Computed values

Within MACE-MPA-0 (machine-learned potential), LuRu5 [P6/mmm] (remark: without LO-TO splitting) is found to have a highest Γ-point phonon frequency of 264 cm^-1.